Relaxed structures from a DFT study of the reaction SiH3Cl* → SiH3* + Cl* on Si-terminated Mo3Si(110) precovered with 17.0 O per nm²

They can include metastable forms and reference structures, such as a clean host or a free molecule. Learned potentials proposed many of the starting structures, and made any amorphous part.

A slab (Mo48O23Si24), relaxed in rev-vdW-DF2 with the first 32 atoms held:
95
Lattice="11.9807 0 0 -3.9936 11.2955 0 0 0 22.5" pbc="T T F"
Si 5.99 0 6
Si 9.984 1.412 6
Si 1.997 2.824 6
Si 5.99 4.236 6
Si -1.997 5.648 6
Si 1.997 7.06 6
Si 5.99 8.472 6
Si -1.997 9.884 6
Mo 0.499 0.706 6.865
Mo 3.494 0.706 6.865
Mo -0.499 3.53 6.865
Mo 8.486 3.53 6.865
Mo 4.493 6.354 6.865
Mo 7.488 6.354 6.865
Mo 0.499 9.178 6.865
Mo 3.494 9.178 6.865
Mo 7.987 0.706 7.729
Mo 5.99 2.118 7.729
Mo 3.994 3.53 7.729
Mo 1.997 4.942 7.729
Mo 0 6.354 7.729
Mo -1.997 7.766 7.729
Mo 7.987 9.178 7.729
Mo 5.99 10.589 7.729
Mo 1.498 2.118 8.594
Mo 10.483 2.118 8.594
Mo 6.489 4.942 8.594
Mo 9.485 4.942 8.594
Mo 2.496 7.766 8.594
Mo 5.491 7.766 8.594
Mo -1.498 10.589 8.594
Mo 1.498 10.589 8.594
Si 7.982 11.257 9.323
Si 4.037 1.376 9.439
Si 7.987 2.853 9.456
Si 0.025 4.307 9.455
Si 4.011 5.615 9.463
Si 7.957 7.036 9.473
Si -0.013 8.504 9.466
Si 4.014 9.91 9.458
Mo 9.517 0.641 10.316
Mo 6.598 0.72 10.336
Mo 2.501 3.567 10.295
Mo 5.436 3.468 10.387
Mo 1.488 6.32 10.356
Mo -1.476 6.379 10.39
Mo -2.567 9.161 10.428
Mo 6.54 9.23 10.393
Mo 0.006 2.148 10.919
Mo 4.039 7.754 11.028
Mo 2.038 0.761 11.051
Mo 10.055 3.555 11.055
Mo 7.997 4.882 11.344
Mo 2.11 9.238 11.325
Mo 0.064 10.592 11.287
Mo 5.893 6.222 11.373
Mo 7.72 2.134 12.026
Mo 8.312 7.506 12.046
Mo -0.289 7.814 12.048
O -2.871 10.636 12.016
O 10.812 0.58 12.132
Mo 4.298 1.968 12.108
Mo 3.232 4.946 12.099
Mo 0.61 4.845 12.194
Mo 4.867 10.74 12.407
Mo 7.502 9.931 12.646
O 9.624 2.77 12.928
O -0.867 9.562 12.877
O 2.508 1.288 13.038
O 4.765 0.179 13.103
Si 6.394 0.419 13.129
Si 5.694 3.824 13.071
O 7.324 3.866 13.149
O 8.865 5.801 13.142
O 6.58 7.053 13.144
O 1.413 8.404 13.115
O 3.051 10.172 13.115
Si 1.198 2.287 13.183
O 5.002 5.294 13.178
Si -1.503 5.937 13.316
Si 2.744 7.427 13.28
Si 5.213 8.02 13.324
O 1.884 3.731 13.464
O 2.064 5.971 13.507
Si 10.444 1.514 13.58
O 8.681 8.656 13.688
O 5.928 9.416 13.812
O 4.891 2.707 13.923
O -0.598 4.754 13.882
O -1.087 7.403 14.031
O 9.377 0.484 14.177
O -0.039 1.778 14.199
Si -1.72 9.019 14.257
O 3.961 7.699 14.376
O -1.612 9.768 15.582
